Computed values

| Crystal | Space group | Case | Theory | Remark | Result |
|---|---|---|---|---|---|
| AgMg2AlS4 | I-42m | - | r2SCAN+rVV10 | - | volume 22 Å³ per atom |
| CsGdBeTe3 | Cmcm | (010) surface | r2SCAN | - | surface energy 0.2 J/m² |
| α-CsCl | Pm-3m | (110) surface | r2SCAN | - | surface energy 0.2 J/m² |
| TlBrCl | Fmm2 | - | HSEsol | - | electronic permittivity 3.48; lowest optical vibration at Γ 23 cm⁻¹; highest vibration at Γ, with the longitudinal shift 295 cm⁻¹ |
| PrNdSb4 | C2/m | - | r2SCAN, for the best-conducting or the mean polarisation | above a zero of ε1 at 2.00 eV that is too damped to count | energy of the lowest plasmon for the best-conducting or the mean polarisation 14.80 eV |
| Ti5VC6 | C2/m | - | r2SCAN | - | density 5.07 g/cm³; energy above competing phases 6 meV/atom; cohesive energy 7.06 eV/atom; states at Fermi level 0.22 per eV per atom |
| SrGaAsO | P63mc | - | HSE06 | - | calculated least direct gap 2.15 eV; calculated band gap with spin-orbit coupling 2.05 eV |
| FeV2O6 | C2/m | - | r2SCAN+U | - | density 4.13 g/cm³; energy above competing phases 13 meV/atom |
| SrCa2Zn2 | Cmmm | - | r2SCAN, from the Fermi surface | - | mean plasma frequency 4.25 eV |
| Fe2Co5Ge | Pbam | - | Meep, on r2SCAN | - | wire-grid extinction ratio at 248 nm 20.9 dB; wire-grid transmittance at 248 nm 44 % |
| LaSc2S4 | Pnma | - | r2SCAN | - | shear modulus 46 GPa; Young's modulus 117 GPa |
| Ba2NiUO6 | Fm-3m | - | PBEsol, at 300 K with vibrations | - | volume at 300 K with vibrations by PBEsol 14.23 Å³ per atom |
| Cu3NbO4 | I-42m | - | r2SCAN | - | density 5.84 g/cm³; energy above competing phases 203 meV/atom; cohesive energy 5.02 eV/atom |
| Y7Cu3Te12 | P1 | - | r2SCAN+rVV10 | - | density 5.77 g/cm³; energy above competing phases 15 meV/atom; cohesive energy 4.65 eV/atom |
| AlS | R-3m | - | QSGW | - | calculated band gap 3.0 eV |
| AlTi4N3 | P63/mmc | - | r2SCAN | - | formation energy -1.6 eV per atom |